Calculated properties

| crystal | space group | functional | calculated Eg^dir [eV] |
|---|---|---|---|
| Ag2Ga2Te3Se | C2 | HSE | 1.26 |